Calculated properties

With r2SCAN+rVV10, we obtain for O7 Si4 Te1 [#8] a net moment of 0.0 μB per atom.

With DFT-HSE06, we obtain for O14 Sr5 W3 [#41] a computed least direct gap of 4.07 eV.

Calculations on Al5 Cs2 Ir12 Sb2 Zr9 [#115] with DFT-r2SCAN yield a volume of 20 Å³ per atom.

Calculations on the (110) face of Pd3 Pt1 Sb4 [#10] with RPBE (remark: on (110), next to Pd and Pt) yield a barrier to splitting gaseous H2 in RPBE of 0.73 eV and a transition-state energy for splitting H2 in RPBE of 0.73 eV.

With DFT-r2SCAN, we obtain for ordered In0.5Ga0.5S [#31] an electronic permittivity by r2SCAN of 7.42.

Calculations on Ge1 Hf1 Sc1 [#129] with DFT-r2SCAN yield an energy of formation of -0.7 eV per atom.

Calculations on In2 O5 Sn1 [#62] with DFT-r2SCAN yield a shear modulus of 64 GPa and a Young's modulus of 173 GPa.

With DFT-r2SCAN, we obtain for C1 Sc1 Ta1 [#216] a density of 8.63 g/cm³, an energy above competing phases of 77 meV/atom, a cohesive energy of 7.10 eV/atom and a states at Fermi level of 0.35 per eV per atom.

Calculations on Ac1 Te3 [#63] with vdW-DF-cx yield an energy of formation of -1.1 eV per atom.

Calculations on Al4 Mo1 Re7 [#99] with DFT-r2SCAN yield a bulk modulus of 265 GPa.

With DFT-r2SCAN, we obtain for Al1 Cu1 Te2 [#26] a shear modulus of 27 GPa and a Young's modulus of 69 GPa.

Calculations on a neutral O vacancy in LiBeVO4 [R3] with DFT-r2SCAN yield a change of the net moment by a vacancy of 2 μB.

With DFT-r2SCAN, we obtain for the (101) face of Fe1 Ga3 [#136] (no spin) (remark: may be polar) a surface energy of 1.6 J/m².

With DFT-r2SCAN, we obtain for Li5Ag5Sc6In4O20 [C2/m] a density of 5.49 g/cm³, an energy above competing phases of 52 meV/atom and a cohesive energy of 5.14 eV/atom.

With DFT-r2SCAN, we obtain for the (20-1) surface of TaBr3Cl [C2/m] a surface energy of 0.0 J/m².

Calculations on Ga1 Ge4 Rb1 Se10 [#82] with r2SCAN+rVV10 yield a volume of 36 Å³ per atom.

With DFT-r2SCAN, we obtain for the (110) surface of Y4Rh3 [I-43d] (remark: perhaps lowered by a distortion) a surface energy of 1.2 J/m².

With DFT-r2SCAN, we obtain for CsScThBTe2 [P3m1] a volume of 31 Å³ per atom.

Calculations on Co16 Si8 Sr5 [#65] with DFT-r2SCAN yield a computed band gap of 0.0 eV.

Calculations on TiB31CN31 [R3m] with DFT-r2SCAN yield a shear modulus of 341 GPa and a Young's modulus of 784 GPa.

With DFT-r2SCAN, we obtain for Ca1 Cs2 La2 O13 Ti4 [#36] a net moment of 0.0 μB per atom.

Calculations on L12 Ni3Pd [Pm-3m] with DFT-r2SCAN yield a bulk modulus of 190 GPa.

Calculations on In1 Sb1 Sn4 [#156] with DFT-PBEsol yield a density of 5.69 g/cm³, an energy above competing phases of 39 meV/atom and a states at Fermi level of 0.14 per eV per atom.

With r2SCAN+rVV10, we obtain for Cu1 Ge1 Ni2 Te8 [#164] a net moment of 0.0 μB per atom.